r²SCAN gives MnTiGe2 (Pbam) a magnetic moment per atom of 0.00 Bohr magnetons per atom.

r²SCAN gives ZnNaGe (P21/c) a magnetic moment per atom of 0.00 Bohr magnetons per atom.

r²SCANh gives BeCd3Mg8S12 (P1) a magnetic moment per atom of 0.00 Bohr magnetons per atom.

r²SCAN gives Hf4RuCu (F-43m) a magnetic moment per atom of 0.06 Bohr magnetons per atom.

r²SCAN+rVV10 predicts that NiAs-type SnAu has a magnetic moment per atom of 0.00 Bohr magnetons per atom.

r²SCAN+rVV10 predicts that AuZr (P4/mmm) has a magnetic moment per atom of 0.00 Bohr magnetons per atom.

r²SCAN predicts that TlBC4N4 (I41/a) has a magnetic moment per atom of 0.00 Bohr magnetons per atom.

r²SCAN gives Cu4CdSi2S7 (Cc) a magnetic moment per atom of 0.00 Bohr magnetons per atom.

r²SCANh gives Cd16Hg15PbO32 (C2/m) a magnetic moment per atom of 0.00 Bohr magnetons per atom.

r²SCAN+rVV10 gives ZnMoTeO6 (P21212) a magnetic moment per atom of 0.00 Bohr magnetons per atom.

r²SCAN predicts that Pd3Ge4 (R-3m) has a magnetic moment per atom of 0.00 Bohr magnetons per atom.

r²SCAN gives Cs2K7 (R-3m) a magnetic moment per atom of 0.00 Bohr magnetons per atom.